First-principles data

monoclinic hafnium oxide (space group P2_1/c), Zr replacing Hf neighboring N replacing O, charge +2, spin 1/2, on the O site with 3 Hf at a mean 2.08 Å, about C1 symmetry, nucleus: Zr with 6 O at 2.04 to 2.28 Å and 1 N at 2.15 Å, part of the defect, 2.15 Å from the atom with the most spin; PBEsol on HSE06 geometries (remark: the isotropic part lacks core polarization); axial ⁹¹Zr hyperfine coupling b (A∥ = a + 2b) -1.12 MHz
monoclinic zirconia (space group P2_1/c), O-site vacancy neighboring Mg replacing Zr, charge -1, spin 1/2, on the O site with 3 Zr at a mean 2.09 Å, about C1 symmetry, nucleus: Zr with 7 O at 2.06 to 2.27 Å, 3.4 Å from the atom with the most spin; DFT-HSE06 (remark: hardly checked against measurements for such a metal; the orbital term is left out, and may be large; the isotropic part lacks core polarization); axial ⁹¹Zr hyperfine coupling b (A∥ = a + 2b) 0.50 MHz
ordered Hf0.5Zr0.5O2 (space group Pc), O-site vacancy neighboring W replacing Hf, polar orthorhombic phase, Hf and Zr in alternate (001) planes, charge +1, spin 1/2, on the O site with 2 Hf and 2 Zr at a mean 2.19 Å, about C1 symmetry, nucleus: Zr with 7 O at 2.02 to 2.27 Å, 3.44 Å from the atom with the most spin; r2SCAN on HSE06 geometries (remark: hardly checked against measurements for such a metal; the isotropic part lacks core polarization; in a test radical the isotropic part was over 25% off the all-electron value); axial ⁹¹Zr hyperfine coupling b (A∥ = a + 2b) -0.43 MHz
alpha-alumina (space group R-3c), Zr replacing Al neighboring F replacing O, charge +1, spin 1/2, about C1 symmetry, nucleus: Zr with 5 O at 1.99 to 2.16 Å and 1 F at 2.12 Å, part of the defect and with the most spin; r2SCAN on HSE06 geometries (remark: hardly checked against measurements for such a metal; the orbital term is left out, and may be large; the isotropic part lacks core polarization; in a test radical the isotropic part was over 25% off the all-electron value); axial ⁹¹Zr hyperfine coupling b (A∥ = a + 2b) 23.3 MHz
ZrSiO4 (space group I41/amd), N on O's site next to P on Si's site, charge -1, spin 1/2, about C1 symmetry, nucleus: Zr with 8 O at 2.20 to 2.32 Å, with the most spin; r2SCAN on HSE06 geometries (remark: hardly checked against measurements for such a metal; this charge is never the stable one; the orbital term is left out, and may be large; the isotropic part lacks core polarization; in a test radical the isotropic part was over 25% off the all-electron value); axial ⁹¹Zr hyperfine coupling b (A∥ = a + 2b) 21.0 MHz